First-principles data

gaseous CoMe(CO), name: carbonyl(methyl)cobalt | ωB97M-V//ωB97X-D3(BJ) (remark: spin-contaminated) | negative-ion energy change on relaxing from the neutral's geometry -0.23 eV
amorphous InGaZnO4 of low density (4.75 g/cm³), Ga atom (bonded to 4 O; 3.62 Å from the defect) at an O vacancy (charge +2; the missing O was bonded to 2 In and 2 Zn; nearest metals Zn at 1.9 Å, Zn at 2.3 Å, In at 2.3 Å, In at 3.0 Å and Zn at 3.3 Å) | r2SCAN (remark: not checked against measurements; a learned potential made the glass; the structure isn't a minimum in HSE06; includes a lasting rearrangement of the glass; without the cell's charged background, about 0.2 eV higher per unit of positive charge; with the core hole its sign may differ) | initial-state contribution to the Ga 1s binding energy shift from the average over Ga atoms in the defect-free film 0.10 eV | defect-induced initial-state shift in the Ga 1s binding energy of the same atom 0.06 eV
substitution step from [Si(OH)4] + C2H5NO2 to [Si(C2H4NO2)(OH)3] + H2O in water, ligand, in any protonation state: glycinate | ωB97M-V/SMD//B3LYP-D4 with 12 explicit outer waters (remark: not checked against measurements, and ωB97M-V/SMD's mean absolute error on binding constants is 1.8 log units) | log_10 K (25 °C) -7.5 | standard Gibbs energy of reaction (Δ_rG°) at 25 °C 42.8 kJ mol⁻¹
MeSO3H adsorbed on W(110), with half a layer of O in threefold hollows (2×1), undissociated, 0.88 molecules/nm² | rev-vdW-DF2 (remark: at best metastable, as a reacted form is lower in r2SCAN+rVV10) | shortest O(adsorbate)-W(surface) bond length 2.23 Å
a-SiC:H with 42 at.% H (modeled as Si40C44H60), reaction Si-CH3 + H2 → Si-H + CH4 of one molecule with one Si-CH3 bond, at one typical 1.88 Å bond of the attacked SiC4 unit, leaving-group C attached to 3 H and 1 Si, its other bonds at 109°, 112° and 113° to this one | PBE0-D3(BJ) on r2SCAN+rVV10 geometries (remark: the same calculation in r2SCAN+rVV10 missed its lab check on reaction energies; the glass is a bond-switching model) | reaction energy ΔE (from the isolated molecule and bare glass, byproduct released as gas, negative if favorable) -0.12 eV
gaseous OPh, name: phenoxyl radical | ωB97M-V//ωB97X-D3(BJ) | C(2p) character of the hole left by vertical ionisation 73 % | O(2p) character of the hole left by vertical ionisation 26 % | root-mean-square (RMS) radius of the orbital from which the electron is removed in vertical ionization 2.0 Å
Si, Cr_i, charge +1, spin 5/2, about Td symmetry, nucleus: Si with 4 Si at 2.33 to 2.35 Å, 4.8 Å from the atom with the most spin, mean of 4 alike | DD-PBE0 on HSE06 geometries (remark: the isotropic part lacks core polarization) | isotropic part of the ²⁹Si hyperfine tensor -3.55 MHz | ²⁹Si anisotropic HFCC A_aniso (A∥ = A_iso + 2A_aniso) -0.34 MHz
amorphous SiO2 with 4.1×10¹⁴ OH/cm², reaction O-H* + RuO4 → O-RuO3(OH)* at a full inhibitor layer of butyl(dimethylamino)dimethylsilane (bound by SiMe2(nBu)(NMe2) + H* → SiC6H15* + C2H7N; 2.1 per nm²), less one molecule per cell,, 1.45 nm² surface unit cell, gas-phase pressure of 10 Pa | transition-state theory on optB88-vdW//r2SCAN+rVV10 (remark: not checked against measurements; one patch of a glass that a learned potential made; the product can fall back, so it assumes a further step that takes 1 s; the slab has a lower form; with estimated vibrations) | common logarithm of the net per-site reaction rate in s⁻¹ at 150 °C, competition from other reactions ignored -22.6 | common logarithm of the net per-site reaction rate in s⁻¹ at 250 °C, competition from other reactions ignored -20.6 | common logarithm of the net per-site reaction rate in s⁻¹ at 350 °C, competition from other reactions ignored -19.2
Os_Mo defect in a free-standing 2H-MoS2 monolayer | HSE06 (remark: such values missed their lab check) | E(2+/+) - E_VBM 0.20 eV | E_CBM - E(2+/+) 2.02 eV | ε(+2/+1) − E_vac -6.18 eV | E(+/0) - E_VBM 1.02 eV | E_CBM - E(+/0) 1.21 eV | ε(+1/0) − E_vac -5.36 eV
a free-standing (110) film of 4 cation layers cut from non-polar orthorhombic (Pbcn) HfO2, indexed on a 4.9 × 5.7 × 5.2 Å cell, with 3 H2O taken up on each face per 39 Å² cell | PBEsol on r2SCAN+rVV10 geometries (remark: not checked against measurements) | energy with respect to the bulk monoclinic (P21/c) phase and isolated H2O at 0 K 24.7 meV per cation | total energy of the corresponding bulk phase relative to the bulk m-phase (P21/c) 133.1 meV per cation
Te-substituted brookite TiO2 (2 Te replacing Ti per 8 formula units), single SQS, relaxed to zero stress | LDA (remark: the same calculation in r2SCAN+rVV10 missed its lab check; these methods wrongly put other TiO2 phases below rutile; the brookite cell's phonons weren't tested) | energy with the rutile phase taken as zero -20.5 meV per formula unit
the reaction Ru(C2H5)* + H* → Ru* + C2H6* on Ru(10-11) | harmonic transition-state theory on RPBE//rev-vdW-DF2 (remark: the saddle is only one stage's, and another may be higher; DFT didn't follow the whole path) | log10 of the forward rate coefficient in s⁻¹ per surface site at 200 °C, for unit coverages of the reactants 3.0 | log10 of the forward rate coefficient in s⁻¹ per surface site at 300 °C, for unit coverages of the reactants 4.8 | log10 of the forward rate coefficient in s⁻¹ per surface site at 400 °C, for unit coverages of the reactants 6.1 | log10 of the reverse rate constant in s⁻¹ at 300 °C, per site at unit coverages 10.4
substitution of Si by Co at the coincidence interface formed by the Si-terminated (111) surface of CoSi2 and the (0001) surface of Ti, antisite density one per 0.86 nm², 7:12 coincidence cell, 10.9° rotation, Ti strained by -2.2% and -2.2% | r2SCAN (remark: not checked against measurements; an idealized interface, with no sites tried inside the Ti; the partner has distorted; the host has moments that may be an artifact; the interface was relaxed in a higher electronic state) | energy of the solute at its most stable segregation site minus that on a substitutional site in bulk CoSi2 -0.27 eV
the reaction OC(O)C(O)CC(O)O* → OC(O)CC(O)CO* + O* on Cu(111) | RPBE//rev-vdW-DF2 (remark: a lower path, on which other bonds change too, may exist) | intrinsic activation energy of the surface step, from the adsorbed reactant 1.37 eV
Mg/O co-substituted wurtzite Al0.75Sc0.25N (4.17% of cation sites Mg, 4.17% of anion sites O), stress-free, Al34Sc12Mg2N46O2 SQS supercell, one configuration | r2SCAN+rVV10 (remark: not checked against measurements) | lattice constant a 3.227 Å | c lattice parameter 5.004 Å
the gas-phase dissociative ionization e⁻ + YCl3(CO) → YCl3 + CO⁺ + 2 e⁻ | ωB97M-V//ωB97X-D3(BJ) (remark: not checked against measurements) | thermochemical threshold at 0 K 14.80 eV
β-phase Si3N4(0001) with mixed surface termination, 6.0 NH2 plus 6.0 NH per nm², etch step (*N)2(*NH)SiF + H2O(g) + H2O(g) → (*N)2SiF(OH)···*NH2 + H2O(g) (H2O adding across the Si-N back bond (to *NH), with a second H2O as the proton's relay), in-plane supercell area: 1.50 nm2 | HSE06-D3(BJ)//r2SCAN+rVV10 (remark: r2SCAN+rVV10 missed its lab check on barriers; a lower path may exist) | activation energy from the adsorbed state 1.83 eV | ΔE_TS (relative to the separated reactants) 0.91 eV | E_a,rev (from the adsorbed products) 0.70 eV
second transition state in the aqueous oxidation of the Si-Si bond of SiF3-Si(SiH3)3 (a cluster model of silicon) by H2O2, 3 further explicit waters, etchant at 1 mol/L, multistep oxidation; at this point: Si-O forms, Si-Si breaks, O-O breaks and H transfer | B3LYP-D4/C-PCM | internuclear distance of the scissile Si–Si bond to the leaving group 2.457 Å | absolute value of the imaginary frequency 368 1/cm
Pd2Al3 in P-3m1, Al_Pd | RPBE + defect scattering theory (remark: not checked against measurements) | orientationally averaged specific residual resistivity (dilute limit) 7.31 μΩ cm per at.%
amorphous In-Ga-Zn oxide (In:Ga:Zn = 10:1:1), O atom (bonded to 4 In; 2.60 Å from the defect) at an O vacancy holding one H (charge +1; as H on metal; the missing O was bonded to 4 In; nearest metals In at 2.2 Å, In at 2.2 Å, In at 2.5 Å, In at 3.1 Å and Zn at 3.4 Å) | LAK on r2SCAN geometries (remark: such values missed their lab check; a learned potential made the glass; the sign means little, as η is near 1) | oxygen-17 quadrupolar coupling C_Q -1.18 MHz
surface step Mo(CO)6* + O* → Mo(CO)5* + CO2* on the (110) face of molybdenum | harmonic transition-state theory on r2SCAN+rVV10//rev-vdW-DF2 (remark: the same calculation in rev-vdW-DF2 missed its lab check on barriers; a lower path, on which other bonds change too, may exist) | log10 of the forward rate coefficient in s⁻¹ per surface site at 200 °C, for unit coverages of the reactants -6.4 | log10 of the forward rate coefficient in s⁻¹ per surface site at 300 °C, for unit coverages of the reactants -2.9 | log10 of the forward rate coefficient in s⁻¹ per surface site at 400 °C, for unit coverages of the reactants -0.4 | log10 of the reverse rate constant in s⁻¹ at 300 °C, per site at unit coverages -0.4
bulk LaCl3 in P63/m, etch reaction LaCl3(s) + 2 Hacac(g) → LaCl(acac)2(g) + 2 HCl(g) | r2SCAN+rVV10 | energy change of the overall reaction per etched atom 2.66 eV
SiC in P6_3mc, 4H, strained along the (11-20) normal, no Poisson relaxation | RPBE | tensile Cauchy stress σ at a strain of 1.2% 5.52 GPa | tensile Cauchy stress σ at a strain of 3% 13.1 GPa | tensile Cauchy stress σ at a strain of 6% 24.0 GPa | tensile Cauchy stress σ at a strain of 9% 32.9 GPa | tensile Cauchy stress σ at a strain of 12% 39.8 GPa | tensile Cauchy stress σ at a strain of 15% 45.1 GPa
Li-In co-doped wurtzite ZnO with 25% Li and 25% In on the cation sites, stress-free, Zn24Li12In12O48 SQS supercell, one configuration | r2SCAN (remark: not checked against measurements) | k_t^2 21.5 %
Ba in place of Pb at the 180° domain wall on (100) in tetragonal PbTiO3, with a and b clamped to SrTiO3, charge 0, defect at (0, 0, 0) of the non-polar parent's cell, one defect per 65 Å² of wall, wall moving held flat | r2SCAN on r2SCAN+rVV10 geometries (remark: not checked against measurements) | energy barrier for the domain wall to step through the defect in the easier direction 0.252 eV | E_a for the wall step through the defect, harder direction 0.394 eV | E_a for domain-wall motion past the defect (overall, easy direction) 0.504 eV | overall energy barrier for the domain wall to pass the defect, harder direction 0.505 eV | ΔE‡ for motion of the undefected domain wall, same area of wall 0.331 eV
Pt2Sn3 in P6_3/mmc, structure optimized with r2SCAN | r2SCAN+SOC + Boltzmann transport with a constant mean free path (remark: the same calculation in r2SCAN missed its lab check; so anisotropic that a polycrystal's value can lie far from the mean) | Hall carrier density at 295 K from the absolute value of the average Hall coefficient 6.44 ×10²² cm⁻³ | Hall mobility per nm of mean free path at 295 K 0.604 cm2/V·s
Au in Fm-3m, Au vacancy at the intrinsic stacking fault on (111), ΔE = E(site) − E(bulk site) | RPBE on rescaled r2SCAN geometries (VASP) (remark: not checked against measurements) | site energy at 1.2 Å from the fault center (hexagonal stacking) 0.044 eV | E_site at d = 3.6 Å from the fault center (cubic layer) 0.016 eV | E_site at d = 6.0 Å from the fault center (cubic layer) 0.003 eV
F_O defect in a-In-Zn-O (In/Zn = 1/1), O site originally coordinated by Zn (1.95 Å) and two In (2.05, 2.11 Å), E_F at the CBM, referenced to ½F2 and ½O2 | DD-PBE0 (remark: a learned potential made the glass; not checked against measurements; one site in one model) | E^f (q = +1) -1.05 eV
polar o-phase (Pca21) ZrO2 (110) film with 7 layers of metal ions and vacuum on both sides, polar axis [001], no adsorbates | PBEsol on r2SCAN+rVV10 geometries (remark: not checked against measurements) | surface formation energy (mean of both faces) 1.62 J/m² | ΔE vs. bulk monoclinic (P21/c) 587.9 meV per cation | total energy of the corresponding bulk phase relative to the bulk m-phase (P21/c) 52.3 meV per cation | absolute electrostatic potential energy difference between the vacuum regions on either side of the slab 0.15 eV
perovskite-type SrTiO3 in which indium replaces 1 of the titanium atoms and fluorine replaces 1 of the oxygen atoms in 4 formula units, stress-free P1 structure, lowest-energy arrangement identified | r2SCAN+rVV10 (remark: not checked against measurements) | effective CN of Ti atoms 5.6 | maximum Ti displacement from the ideal position 0.16 Å | mean bond distance around In 2.115 Å | smallest nearest-neighbor distance around In 2.091 Å | effective CN of In atoms 6 | maximum In displacement from the ideal position 0.10 Å
near-interface Si dangling-bond defect backed by one N and two C at nitrided SiO2 on 4H-SiC(11-20), 0.6 Å into the 4H-SiC from interface 2, total charge 0, reaction: Si• + H2O → Si-OH + H | HSE06 (remark: one path at one site in one model; the bonds that change differ from those named; an end point may not be fully relaxed; the path dips below its start; the reactants have a lower arrangement; not checked against measurements) | forward reaction barrier 0.92 eV | reaction energy ΔE_r (E_FS − E_IS) 0.21 eV
polar o-phase (Pca21) Hf0.5Zr0.5O2 (001) film with 6 layers of metal ions and vacuum on both sides, bulk polarization along c, layer-by-layer Hf/Zr ordering, no adsorbates, face labels follow the as-cut polarization | r2SCAN+rVV10 (remark: not checked against measurements; the film left that phase as it relaxed, and what it became depends on the search) | effective co-ordination number of cation layer 1, counting inwards from the face with positive bound polarisation charge 4.8 | effective co-ordination number of cation layer 2, counting inwards from the face with positive bound polarisation charge 5.9 | effective co-ordination number of cation layer 3, counting inwards from the face with positive bound polarisation charge 6.3 | effective co-ordination number of cation layer 4, counting inwards from the face with positive bound polarisation charge 6.4 | effective co-ordination number of cation layer 5, counting inwards from the face with positive bound polarisation charge 6.2 | effective co-ordination number of cation layer 6, counting inwards from the face with positive bound polarisation charge 4.8